DFT results

When palmierite-type Ba3Nb2O8 is calculated with r2SCAN, the effective mass of electrons is 0.45 m_0.